DFT results

According to PBEsol on rescaled r2SCAN geometries, a free-standing [100] NW (diameter 0.93 nm) of orthorhombic ZrSi2 (Cmcm) (modeled as a periodic Zr5Si10 cell of 15 atoms) (remark: this method missed its lab check on elements' work functions; partly reconstructed from the ideal cut) has a work function of 3.88 eV.
According to PBEsol on r2SCAN geometries, Ga on W's site in WN (Pm-3m) (remark: not checked against measurements) has a solution energy of Ga relative to bulk Ga and bulk W of 2.73 eV.
At the HISS level, interstitial hydrogen (H_i) in wurtzite BeO (net spin moment: 0 μB for charge +1, 1 μB for charge 0, metastable defect configuration for charge +1) (remark: one charge is never the lowest (negative U); one vibration describes it poorly; the carrier changes its orbital on the way; such barriers missed their lab check, and real ones can be far lower) shows a Marcus barrier for conduction-band electron capture by the +1 charge state of 0.00 eV.
According to r2SCAN on r2SCAN+rVV10 geometries, a C atom (in C12H33N4Zr; bonded to 3 H and C; one of 4 alike) of reacted Zr(NEtMe)4 (turned into C12H33N4Zr (with H from the slab, on Ga and O)) on a-InGaZnO4 (6.9 OH/nm²) (adsorbed at an areal density of 0.43/nm²) (remark: one small patch, and a learned potential made the glass; the surface is metastable, as it has a lower form; other products may be lower) has a Bader atomic charge q(C) in the electronic ground state of 0.00 e, a Bader charge on C in the core-hole state, including the charge of the hole of -1.08 e, an increase in the adsorbate's Bader electron population with the core hole (an overestimate of the charge transfer) of 0.12 and a spread of the C 1s initial-state shifts across like atoms (highest minus lowest) of 0.26 eV.
According to hybrid DFT (HSE06), the complex formed by a magnesium atom occupying a silicon lattice site and a nitrogen atom occupying an oxygen lattice site (Mg_Si–N_O) in α-quartz SiO2 (most stable configuration of each charge state) (remark: the supercell may bias an open shell's anisotropy; it may have changed its form; not checked against measurements) has an E_form(ε_biax = +2%) − E_form(ε_biax = 0), (001) plane, q = 0 of 318 meV.
According to PBEsol ΔSCF on r2SCAN+rVV10 geometries, a Si atom (in C3H9Si; bonded to 3 C, and to O of the surface) of reacted SiMe3Cl (split into C3H9Si (on O) and Cl (on Zr)) on F-terminated monoclinic ZrO2(001) (7.5 bridging F/nm²) (adsorbed at an areal density of 0.93/nm²) (remark: its lab check passed, but had no case like this; other products may be lower) has a BE(Si 2p3/2) relative to E_vac of the surface prior to adsorption (single-line experimental calibration) of 106.17 eV.
At the RPBE//r2SCAN+rVV10 level, the etch reaction PbF2(s) + NH3(g) → PbF2(NH3)(g) of bulk solid phase of PbF2 (Fm-3m) (remark: only r2SCAN+rVV10 has a lab check's verdict) shows an energy change of the overall reaction per etched atom of 0.76 eV.
At the DFT (r2SCAN) level, an interstitial Be atom in porous organosilicate glass (SiCOH) with two methyls per three Si atoms (E_F at midgap) (remark: not checked against measurements; the glass is a bond-switching model; no lower charge was tried) shows a q of the most stable charge state of 0.00 e.